Simulation summary

r2SCAN-D4//ωB97X-D3(BJ) gives the gas-phase dissociation tBuNHNH2 → NHtBu + NH2 (parent molecule: tert-butylhydrazine) (remark: not checked against measurements) a bond dissociation energy at 0 K of 2.38 eV. transition-state theory on rev-vdW-DF2//r2SCAN+rVV10 predicts that the reaction Hf(NMe2)4 → HfC8H24N4(H)* (in which the surface's O-H bond parts, with what it took from the surface in brackets; Hf(NMe2)4 = tetrakis(dimethylamido)hafnium) at a full inhibitor layer of butylamine (bound by BuNH2 + OH* → C4H10N* + H2O; 4.2 per nm²) on amorphous HfO₂ surface bearing 6.7 OH groups per nm² (1.19 nm² supercell, gas pressure 10 Pa) (remark: not checked against measurements; a product has no bond to the surface, and might desorb; an unconfirmed saddle; one patch of a glass that a learned potential made; the product can fall back, so it assumes a further step that takes 1 s; with estimated vibrations) has a log10 of the net rate per site in s⁻¹, ignoring competing reactions (150 °C) of -27.8, a log10 of the net rate per site in s⁻¹, ignoring competing reactions (250 °C) of -26.5 and a log10 of the net rate per site in s⁻¹, ignoring competing reactions (350 °C) of -25.6. RPBE at r2SCAN's lattice gives As on Te's site next to interstitial H in zinc-blende CdTe (space group F-43m) (charge 0, C3v symmetry, local vibrational mode: the 3rd highest of 3, mostly of atoms other than the defect's H, 2-fold degenerate) a harmonic wavenumber (64-site cell, one k-point) of 200 cm-1. RPBE//r2SCAN+rVV10 gives the reaction Hf(NMe2)4 → C8H23HfN4* + H* (by C-H scission; Hf(NMe2)4 = tetrakis(dimethylamido)hafnium) on clean Mo(110) (1.12 nm² supercell) (remark: r2SCAN+rVV10 missed its lab check on barriers) an activation barrier (from the adsorbed state) of 0.48 eV and a transition-state energy (relative to the separated reactants) of 0.40 eV.